DFT results

Within DFT-r2SCAN, the (100) surface of CrSi11O25 (P1) (no spin) (remark: may be polar) is found to have a surface energy σ of 1.3 J m⁻².

Within DFT-r2SCAN, AgPtO3 (P-1) is found to have a magnetization M of 0.0 Bohr magnetons per atom.

Mg1 Rb1 Sb1 (Cmcm) was studied in DFT-HSE06, where its calculated min. direct gap equals 1.57 eV and its calculated band gap with SOC equals 1.40 eV.

Au7 Cs1 Y2 (R3̄m) was studied in DFT-r2SCAN, where its calculated density equals 10.07 g/cm^3, its energy relative to competing phases equals 251 meV/atom, its cohesive energy (E_coh) equals 3.72 eV/atom and its DOS at EF equals 0.46 per eV per atom.

La7Mg (Fm-3m) was studied in DFT-r2SCAN, where its magnetization M equals 0.0 Bohr magnetons per atom.

Within DFT-r2SCAN, Na1 O32 W12 Y5 (P2/m) is found to have a bulk modulus B of 144 GPa.

Within DFT-r2SCAN, the (0001) surface of Na2RhF6 (P-31m) is found to have a surface energy σ of 0.4 J m⁻².

Within DFT-r2SCAN, a neutral Mn vacancy defect (v_Mn) in Heusler Pd₂MnAl is found to have a change in net magnetic moment per vacancy of -4.02 μ_B.

AgBeAlTe3 (Cc) (carriers: holes) was studied in HSE06 with spin-orbit coupling where it matters, at 300 K, where its HSE06 density-of-states hole mass mdh equals 0.52 m_0.

Within DFT-r2SCAN, C1 O7 Ta2 (P2/m) is found to have an average volume per atom of 13 Å3/atom.

Cl1 H3 O3 Zn2 (Pnma) was studied in r2SCAN+rVV10, where its modulus of rigidity equals 24 GPa and its E-modulus equals 64 GPa.

Zr15O29(TeO3) (P1) was studied in DFT-r2SCAN, where its average volume per atom equals 12 Å3/atom.